Simulation summary

* BaDy2PdO5 (P4/mbm), (001) surface, outermost layer a half-occupied layer of O, subsurface Dy2O, from the bulk band edges: DFT-r2SCAN (remark: 4f levels left out) EA 3.71 eV
* Mg3ZnSe4 (P-43m), Zn on Se's site: DD-RSH-CAM (remark: further charges may be stable) acceptor ionization energy (0/-) 3.82 eV, (0/-) charge transition level below the CBM 0.30 eV
* ZrFe4P2 (P42/mnm): DFT-r2SCAN μ_0M_s 1.22 T, spin polarization of the density of states at the Fermi level -45 %
* MoO3 (P63/m), O vacancy, 6h site at (0.01, 0.28, 0.25): DD-RSH-CAM (2+/+) charge transition level above the VBM 2.97 eV, (2+/+) charge transition level below the CBM 3.06 eV, (+/0) charge transition level above the VBM 4.69 eV, donor ionization energy (+/0) 1.34 eV
* SrMo0.25Cr0.75O4 (I41/a), random alloy: DFT-HSE06 calculated band-gap energy 3.97 eV
* epsilon-GaSe, substitutional Sb on the Se site, crystallographic position 2i, (x, y, z) = (2/3, 1/3, 0.15): r2SCAN+rVV10 with HSE06 band edges zero-phonon line (ZPL) for electron capture at q = 0 1.63 eV, Franck-Condon shift dFC for capture of an electron by a center of charge 0 0.25 eV, mean phonon energy ħω for electron capture at q = 0 19 meV, Huang–Rhys factor (lower bound) for electron capture in the 0 charge state 13.2, classical electron capture barrier for charge state 0 1.92 eV, emission peak energy for radiative electron capture in charge state 0 1.38 eV
* hexagonal GaN, Mn-Mg pair (Mn_Ga–Mg_Ga): DFT-r2SCAN (+/0) charge transition level above the VBM 0.80 eV, acceptor ionization energy (0/-) 1.24 eV, (-/2-) charge transition level above the VBM 2.06 eV
* bixbyite In2O3, diffusion of the Sc_In-V_In complex, q = -3: DFT-HSE06 (remark: this method missed its lab check) three-dimensional diffusion barrier 2.21 eV